{"compound": "H-transfer step from adsorbed BHCl₂ to the Rh(111) surface, BHCl₂* → BCl₂* + H*", "method": "r2SCAN+rVV10//rev-vdW-DF2", "remark": "not checked against measurements; the slab's lower magnetic state isn't used", "reaction energy (each species adsorbed separately) [eV]": -0.21}
{"compound": "α-cristobalite SiO2(101) with 2.4 OSiMe3 and 2.4 OH per nm²", "system": "C atom (in C4H8O; bonded to 2 H and 2 C; one of 2 alike) of reacted butanal (turned into C5H11O (with CH3 from the slab, on Si)), coverage 0.61 per nm²", "method": "r2SCAN on r2SCAN+rVV10 geometries", "remark": "one of several forms of this termination; other products may be lower", "Bader charge of C (ground state) [e]": 0.00, "Bader charge of C (with the core hole, counting its charge) [e]": -1.07, "adsorbate's gain of Bader electrons with the core hole (which overstates the charge transfer)": 0.16}
{"compound": "3C-SiC", "space_group": "F4̄3m", "system": "substitutional strontium impurity at the silicon site (SrSi), charge state +2, 2 unpaired electrons, free-carrier scattering neglected", "method": "PBEsol (partly with r2SCAN force constants) + T-matrix and Boltzmann transport", "remark": "the same calculation in r2SCAN missed its lab check on dopants that give free carriers; the defect's scattering is probably a little low; leaves out scattering by the defect's spin or reorientation; may not be converged in the phonon mesh; from a small supercell, whose images affect the defect strongly", "threshold defect concentration (lowering the lattice thermal conductivity at 300 K by 10%) [cm⁻³]": 1.1e+18, "threshold defect concentration (lowering the lattice thermal conductivity at 300 K by 50%) [cm⁻³]": 2.4e+19}
{"compound": "gas-phase ion-pair formation e⁻ + Htfac → CF3C(OH)CHCO⁻ (rearranged) + CH3⁺ + e⁻", "system": "parent molecule: trifluoroacetylacetone (enol)", "method": "B2GP-PLYP-D3(BJ)//ωB97X-D3(BJ)", "remark": "not checked against measurements", "thermochemical threshold energy at 0 K [eV]": 9.97}
{"compound": "one added water molecule (whole or as two hydroxyls) in amorphous In-Ga oxide (In:Ga = 3:1)", "system": "at a site beside a void where it rests at charge 0 as two hydroxyls, with O bonded to In at 2.17 Å, In at 2.21 Å, In at 2.23 Å, and O bonded to Ga at 1.86 Å, Ga at 2.17 Å", "method": "r²SCAN", "remark": "a learned potential made the glass; not checked against measurements, and a related check on crystals missed; one site in one model", "energy as two hydroxyls less that as the whole molecule [eV]": -0.18}
{"compound": "Y₂Ni₂Ga", "space_group": "Immm", "system": "relaxed using the r2SCAN functional, a the shortest axis and c the longest", "method": "PBEsol + Boltzmann transport with a constant mean free path", "remark": "the same calculation in r2SCAN missed its lab check; a component's sign depends on the scattering that is assumed; so anisotropic that a polycrystal's value can lie far from the mean", "ordinary weak-field Hall coefficient at 295 K (negative if electron-like) (field along a) [×10⁻¹⁰ m³/C]": 0.854, "ordinary weak-field Hall coefficient at 295 K (negative if electron-like) (field along b) [×10⁻¹⁰ m³/C]": 3.73, "ordinary weak-field Hall coefficient at 295 K (negative if electron-like) (field along c) [×10⁻¹⁰ m³/C]": 3.57, "ordinary weak-field Hall coefficient at 295 K (negative if electron-like) (averaged over directions) [×10⁻¹⁰ m³/C]": 2.72}
{"compound": "monoclinic Ga₂O₃", "system": "substitutional silver impurity at the gallium site (AgGa), 6-coordinate Ga site, mean Ga–O bond length 2.00 Å, spin-only moments 1 μB (charge +1) and 2 μB (charge 0)", "method": "DD-r2SCAN", "remark": "such barriers missed their lab check, and real ones can be far lower", "classical capture barrier from the configuration-coordinate curves (electron capture at charge +1) [eV]": 1.72, "Marcus capture barrier (electron capture at charge +1) [eV]": 2.27}
{"compound": "gas-phase addition MoO2(acac)2 + NH3 → MoO(acac)2(NH2)(OH)", "system": "acac: acetylacetonate", "method": "ωB97X-D3(BJ)", "Hirshfeld charge on the Mo in the first reactant [e]": 0.93, "H-N distance (reacting bond in the second reactant) [Å]": 1.01, "H-N Mayer bond order (reacting bond in the second reactant)": 1.00}